1. InGaZnO$_{4}$ in the amorphous phase, Ga atom (bonded to 4 O; 3.32 Å from the defect) at an O vacancy holding two H (charge 0; as two H on metals; the missing O was bonded to 3 In and 1 Zn; nearest metals In at 2.1 Å, In at 2.3 Å, Zn at 2.3 Å, In at 2.4 Å and Zn at 2.9 Å): r2SCAN (remark: not checked against measurements; a learned potential made the glass; includes a lasting rearrangement of the glass; with the core hole its sign may differ) Ga 1s BE shift (initial state only) vs. mean Ga BE of the defect-free film -0.09 eV, initial-state contribution to the Ga 1s binding energy shift, referenced to the same atom with no defect present -0.17 eV